{"formula": "a regular O atom near the interface of SiO2 on 4H-SiC(1-100)", "case": "2.0 Å into the amorphous SiO2 from interface 1, total charge +1, reaction: among the atoms of H in a bond of the channel, a step that breaks C-H and forms O-H", "xc": "r²SCAN + transition-state theory with a kT/h prefactor", "remark": "one path at one site in one model; a more direct path may be much lower; not checked against measurements", "log10 of the ZPE-corrected forward rate constant in s⁻¹ at 125 °C": -7.1, "log10 of the ZPE-corrected forward rate constant in s⁻¹ at 400 °C": 1.3}
{"formula": "regular Si-O bond near the interface of SiO2 on Si0.5Ge0.5(001) strained to Si", "case": "0.8 Å into the amorphous SiO2 from interface 1, total charge 0, reaction: among the atoms of Si-O + H2O, a step that breaks O-H and forms Si-O, Si-O and O-H", "xc": "HISS + transition-state theory with a kT/h prefactor", "remark": "one path at one site in one model; a more direct path may be much lower; not checked against measurements", "log10 of the ZPE-corrected forward rate constant in s⁻¹ at 125 °C": -15.8, "log10 of the ZPE-corrected forward rate constant in s⁻¹ at 400 °C": -3.8, "common logarithm of the zero-point-corrected back-reaction rate in s⁻¹ at 125 °C": 2.6, "common logarithm of the zero-point-corrected back-reaction rate in s⁻¹ at 400 °C": 7.1}